DFT results

* Al(CH3)F2 on Mo(321): rev-vdW-DF2 (remark: this method missed its lab check on binding energies) harmonic Gibbs free energy of adsorption at 10 Pa and 200 °C -1.08 eV, harmonic Gibbs free energy of adsorption at 10 Pa and 300 °C -0.81 eV, harmonic Gibbs free energy of adsorption at 10 Pa and 400 °C -0.55 eV